crystal	symmetry	case	method	remark	lowest direct r2SCAN+G0W0 bandgap [eV]	E_g,dir − E_g (G0W0 on r2SCAN) [eV]
orthorhombic In3PTe3	Pmn2_1	start: r²SCAN	G0W0@r²SCAN	-	0.69	0.00
monoclinic Ba3SbP	P2_1/c	start: r²SCAN	G0W0@r²SCAN	-	1.43	0.03
orthorhombic Nd3NS3	Pnma	-	G0W0@r²SCAN	4f levels left out	2.29	0.00
monoclinic Na3Sr2SbO6	C2/m	start: r²SCAN	G0W0@r²SCAN	-	4.95	0.03